formula; space group; system; method; remark; result
AlCl2FeO2; Pmm2; -; rev-vdW-DF2; not the ground state; "average DOS within approximately ±0.2 eV of the Fermi level 0.572 states/eV per atom; spin polarisation near the Fermi level -33.70 %; maximum spin magnetic moment on a single atom 3.405 μB"
AuNiSn2 (10-10); P-3m1; film 10.8 angstroms in thickness; DFT (PBEsol); -; average DOS within approximately ±0.2 eV of the Fermi level 0.610 states/eV per atom
Fe2P-type GePd2 (10-10); -; film 11.6 angstroms in thickness; DFT (PBEsol); -; average DOS within approximately ±0.2 eV of the Fermi level 0.293 states/eV per atom
IMoP; P6_3mc; 2D slab, 3L; PBE+D3(BJ); -; average DOS within approximately ±0.2 eV of the Fermi level 0.393 states/eV per atom
L10 NiPt (101); -; film 13.0 angstroms in thickness; DFT (r2SCAN); -; "average DOS within approximately ±0.2 eV of the Fermi level 0.876 states/eV per atom; spin polarisation near the Fermi level -61.58 %; maximum spin magnetic moment on a single atom 1.151 μB"
TiSi; Cmmm; -; DFT (PBE); -; average DOS within approximately ±0.2 eV of the Fermi level 0.566 states/eV per atom
AuIn (110); P4/mmm; film 10.7 angstroms in thickness; PBE+rVV10L; -; average DOS within approximately ±0.2 eV of the Fermi level 0.329 states/eV per atom
Ru (0001); -; film 12.7 angstroms in thickness; LDA (VWN); -; average DOS within approximately ±0.2 eV of the Fermi level 0.966 states/eV per atom
1T-S2Ta; P-3m1; 2D slab, 4L; DFT (r2SCAN); -; average DOS within approximately ±0.2 eV of the Fermi level 0.467 states/eV per atom
GeSi3W2; Amm2; -; DFT (r2SCAN); -; average DOS within approximately ±0.2 eV of the Fermi level 0.083 states/eV per atom
NiPdSi2; Pmn2_1; -; DFT (PBEsol); -; average DOS within approximately ±0.2 eV of the Fermi level 0.293 states/eV per atom
β-La (001); -; film 20.6 angstroms in thickness; DFT (r2SCAN); -; average DOS within approximately ±0.2 eV of the Fermi level 1.664 states/eV per atom
WMoGeSi3; Amm2; (010) surface, 4.6 Å film; vdW-DF-cx; -; average DOS within approximately ±0.2 eV of the Fermi level 0.682 states/eV per atom
MoNbS4; Cm; -; DFT (PBE); -; average DOS within approximately ±0.2 eV of the Fermi level 0.487 states/eV per atom
Bi2NiPd; P-3m1; -; DFT (PBEsol); -; "average DOS within approximately ±0.2 eV of the Fermi level 0.577 states/eV per atom; mean Fermi velocity ⟨vF⟩ 6.659 10⁵ m/s; Voigt–Reuss–Hill shear modulus 34.50 GPa; Young's modulus (Voigt–Reuss–Hill average) 93.40 GPa; elastic stiffness constant C11 142.3 GPa; elastic stiffness constant C12 83.59 GPa"
AlCuNi (110); I4mm; film 10.3 angstroms in thickness; DFT (LDA); -; average DOS within approximately ±0.2 eV of the Fermi level 0.499 states/eV per atom